Computed values

- N at the Σ7 (0001) twist grain boundary in hcp Ru, interstitial, 0.75 solute atoms per nm²: DFT (r2SCAN) (remark: the solute changed the boundary's structure) minimum N-Ru distance 2.04 Å, Bader partial charge on the N solute -1.10 e, grain boundary expansion relative to the clean boundary, measured along the boundary normal 0.05 Å